## Mg2Ti3O8 (P6_3mc, hexagonal), V_O[0] center (next to 1 Mg and 3 Ti), 26-atom cell, from the pure elements
DFT (PBE) results
remark: doubtful: it includes the strain energy of another functional's geometry
ΔE_f: 6.07 eV

## (11-20)-oriented HfZrTi2N4 surface (R-3m, rhombohedral), 7.8 Å film
DFT (PBEsol) results
remark: doubtful: it includes the strain energy of another functional's geometry
surface energy σ: 2.93 J m⁻²

## Al3InP4 (P-43m)
GFN1-xTB (tight binding) results
bulk modulus B: 70 GPa

## (100)-oriented SnSi2 surface (Imma, orthorhombic), 6.1 Å film, hydrogen-capped
vdW-DF results
ionization potential (IP): 4.80 eV

## NaCl-type SnSe
DFT (r2SCAN) results
ΔE_f: -0.41 eV atom⁻¹
observed: SnSe (Pnma): formation enthalpy -88.7 kJ/mol (298.15 K)

## GaBP2 (R3m, rhombohedral), V_P[0] center (next to 3 B and 1 Ga), under +1% of biaxial strain in the (0001) plane ({111} on the underlying cubic axes), 28-atom cell
DFT (PBE) results
average outward displacement of the defect's nearest neighbors: 0.226 Å
maximum host-atom displacement: 0.605 Å

## (11-20)-oriented InGa3AlP5 surface (R3m, rhombohedral), 5.9 Å film
PET-OMAD-S (machine-learned potential) results
surface energy σ: 0.87 J m⁻²

## (100)-oriented Hf4AgIn surface (C2/m, monoclinic), 11.6 Å film
rSCAN results
electronic DOS in a window of about ±0.2 eV centered on the Fermi energy: 1.172 states/eV per atom

## Ga2Al3 (C2/m, monoclinic)
DFT (PBE) results
unit-cell parameter a: 9.374 Å
unit-cell parameter b: 2.961 Å
lattice parameter c: 7.180 Å

## HfTiO4 (C2/m), (100) surface, 10.3 Å film
r2SCAN+rVV10 results
electron affinity χ: 3.51 eV

## Mg3ZnTe2Se2 (Cmmm)
DFT (PBEsol) results
electronic DOS in a window of about ±0.4 eV centered on the Fermi energy: 0.160 states/eV per atom
mixing energy relative to Mg3ZnTe4 and Mg3ZnSe4 in the Cmmm structure: 31.75 meV per atom

## (010)-oriented Fe2SbAsS2 surface (P-1, triclinic), 10.8 Å film
SCAN results
remark: doubtful
calculated band gap E_g: 0.00 eV